According to r²SCAN with half a core hole, an O atom (neighbours Ga at 1.86 Å (which has 4 O), In at 2.15 Å (6 O), In at 2.35 Å (6 O), In at 2.45 Å (6 O)) in InGaZnO$_4$ (amorphous, quench rate = 270 K/ps) (defect-free, quenched sample 1, 1 eV broadening, energy scale calibrated to ZnO's measured peak) (remark: such values missed their lab check; a learned potential made the glass) has an onset energy of the oxygen K-edge NEXAFS spectrum at the 0.25 Mb level of 531.80 eV, a center of gravity of the O K-edge absorption from 528 to 548 eV of 538.66 eV, an oxygen K-edge absorption peak energy (1st of 5 peaks) of 533.6 eV, an energy of the 2nd of 5 peaks in the O K-edge XANES of 537.1 eV, a position of the 3rd of 5 oxygen K-edge X-ray absorption peaks of 539.0 eV and a X-ray absorption peak energy E$_p$ (O K edge, 4th of 5 peaks) of 541.4 eV. According to rev-vdW-DF2, an ordered monolayer of the thiol C11H24S (R-SH → RS* + ½ H2, R = undecyl) on clean platinum (111) surface (4.28 molecules per nm², 2 per cell) (remark: this kind of calculation missed its lab check; such tilts were far too large) has a mean chain tilt from the substrate normal of 40 degrees. According to DFT (r2SCAN), an O atom (neighbours In at 2.09 Å (which has 4 O), In at 2.18 Å (5 O), In at 2.21 Å (6 O), In at 2.26 Å (5 O); 2.44 Å from the defect) at an O vacancy holding one H (charge +1; as H on metal; the missing O was bonded to 4 In; nearest metals In at 2.1 Å, In at 2.2 Å, In at 2.6 Å, In at 3.0 Å and In at 3.5 Å) in amorphous In-Zn oxide (In:Zn = 2:1) (remark: not checked against measurements; a learned potential made the glass; without the cell's charged background, about 0.2 eV higher per unit of positive charge; with the core hole its sign may differ) has an initial-state chemical shift of the O 1s binding energy from its mean in the defect-free film of 0.68 eV and an O 1s binding energy shift without final-state effects, relative to the same atom in the absence of the defect of 0.43 eV. At the HSE06 on r²SCAN geometries level, an O atom (bonded to 1 In and 3 Zn; 2.57 Å from the defect) at an O vacancy holding one H (charge +1; as H on metal; the missing O was bonded to 1 In and 3 Zn; nearest metals Zn at 1.9 Å, Zn at 2.0 Å, In at 2.4 Å, Zn at 2.8 Å and Zn at 3.1 Å) in amorphous In-Zn oxide (In:Zn = 1:5) (remark: such values missed their lab check; a learned potential made the glass; the sign means little, as η is near 1) shows a ¹⁷O quadrupolar coupling constant C_Q of -2.66 MHz. At the r²SCAN-D4//ωB97X-D3(BJ) level, the P⁻ + I channel of DEA to gaseous PI (remark: not checked against measurements) shows a thermodynamic threshold energy at 0 K of 1.57 eV. At the HSE06 on r²SCAN+rVV10 geometries level, antipolar orthorhombic Pbca ZrO$_2$ with a germanium cation fraction of 6.25% (clamped to the polar phase's (111) plane at +2% biaxial strain, in its own lowest orientation, one quasi-random Zr30Ge2O64 cell) (remark: not checked against measurements; the polar phase is strongly distorted) shows a total energy relative to the ferroelectric orthorhombic (Pca2_1) film of 57.3 meV per formula unit. At the ωB97M-V//r²SCAN+rVV10 level, SiH$_3$(NiPr$_2$) on the Si(100)-(2×1):H surface, one H on every dimer atom (coverage 0.85 per nm², intact) (remark: not checked against measurements) shows an adsorption energy E$_{ads}$ (negative = exothermic) of -0.57 eV. According to LDA on r²SCAN+rVV10 geometries, La in place of Hf paired with a vacancy of O at the 180° domain wall on (100) in polar orthorhombic (Pca21) Hf0.5Zr0.5O2 (with the tetragonal pattern reversed and the polar layers in register, cations ordered in planes that alternate along c, charge +1, defect at (0, 0, 0) and (-0.25, -0.25, -0.25) of the non-polar parent's cell, 3-fold O site, one defect per 51 Å² of wall) (remark: not checked against measurements; the defect changes its form as the wall passes; uncorrected for its images' field, which can attract the wall) has a defect energy offset between the two domains, magnitude of 1.567 eV. At the r²SCAN+rVV10//rev-vdW-DF2 level, splitting of Ti(NH$_3$)F$_3$* into TiF$_3$* + NH$_3$* on the mixed nitrogen/titanium-terminated TiN(100) surface (remark: the same calculation in rev-vdW-DF2 missed its lab check) shows an activation barrier relative to the adsorbed reactant of 0.94 eV. At the LAK on r²SCAN geometries level, a Zn atom (neighbours O at 1.90, 1.95 and 2.00 Å; nearest metal Zn at 2.85 Å; 2.21 Å from the defect) at an O vacancy (charge +1; the missing O was bonded to 2 Ga and 1 Zn; nearest metals Ga at 1.6 Å, Ga at 1.9 Å, Zn at 2.2 Å, Zn at 3.0 Å and Zn at 3.4 Å) in amorphous Ga-Zn-O with Ga:Zn = 1:5 (remark: a learned potential made the glass; the structure isn't a minimum in HSE06; this form is never the stable one in HSE06) shows a l = 0 component of the spin population in the atom's PAW augmentation sphere of -0.002 electrons, an atomic p spin population (PAW sphere) of 0.004 electrons and a l = 2 spin population in the atom's PAW augmentation sphere of 0.008 electrons. According to RPBE//rev-vdW-DF2, the reaction Rh(acac)2* → Rh(acac)* + acac* on Si-terminated MnP-type RhSi(011) (axes b < a < c) (acac: acetylacetonate) has an activation barrier relative to the adsorbed reactant of 0.34 eV. According to r²SCAN+rVV10, polar orthorhombic Pca2₁ ZrO$_2$ with Y on an Zr site paired with a vacant O site at the 180° domain wall on (100) (with the tetragonal pattern reversed and the polar layers in register, charge +1, defect at (0, 0, 0) and (0.25, -0.25, 0.25) of the non-polar parent's cell, 3-fold O site, one defect per 51 Å² of wall) (remark: not checked against measurements; the defect changes its form as the wall passes; uncorrected for its images' field, which can attract the wall) has a defect energy offset between the two domains, magnitude of 0.005 eV. At the hybrid DFT (HSE06) level, the N-Si pair (N$_{O}$–Si$_{Hf}$) in baddeleyite-type HfO$_2$ (charge 0, spin 1/2, on the O site with 4 Hf at a mean 2.20 Å, about C1 symmetry, nucleus: Hf with 6 O at 2.01 to 2.30 Å and 1 N at 2.38 Å, 2.38 Å from the atom with the most spin) (remark: this charge is never the stable one) shows a net unpaired spin inside the atomic Voronoi polyhedron of 0.001 electrons and a d contribution to the site's PAW-sphere spin magnetisation of -0.002 electrons. According to HSE06 on r²SCAN+rVV10 geometries, single-layer PtSe$_2$ stacked on polar single-layer Ga$_2$Se$_3$ with the α-In$_2$Se$_3$ structure (1×1 on 1×1 cells, the polar layer strained to fit, the polar layer's dipole towards PtSe2, which lies on its fourfold side) (remark: not checked against measurements) has a VBM with respect to the top-side vacuum level (at 0.28 of the way from Γ to M) of -5.205 eV, a share of the VBM partial charge density in layer 1 from the bottom of 100 %, a share of the VBM partial charge density in layer 2 from the bottom of 0.00 %, a conduction band edge position E$_c$ relative to the upper vacuum level, at 0.44 of the way from the zone center to M of -4.145 eV, a wavefunction weight on layer 1 from the bottom at the conduction band edge E$_c$ of 3 % and a wavefunction weight on layer 2 from the bottom at the conduction band edge E$_c$ of 97 %. According to hybrid DFT (HSE06), oxygen vacancy (V_O) close to the interface between amorphous Al$_2$O$_3$ and amorphous SiO$_2$ (3.0 Å into the amorphous SiO2 from interface 2, at a site bonded to 2 Si) (remark: one site in one model; a metastable level; this method missed its lab check; includes rebonding) has a vertical charge transition level above the VBM of amorphous Al$_2$O$_3$ (charge +1 → 0) of 5.66 eV, a structural relaxation energy after vertical charging, q = +1 to q = 0 of 3.50 eV, a vertical charge transition level above the VBM of amorphous Al$_2$O$_3$ (charge 0 → +1) of -0.17 eV, a structural relaxation energy after vertical charging, q = 0 to q = +1 of 2.33 eV and a 1D configuration coordinate offset ΔQ, charge states +1/0 of 15.7 amu^½ Å. At the hybrid DFT (HSE06) level, P in an interstitial position in γ-InSe (remark: a lower state may be missing; this method missed its lab check) shows a maximum stable charge state, q$_{max}$ of 1 e and a q$_{min}$ (lowest stable charge state) of -1 e.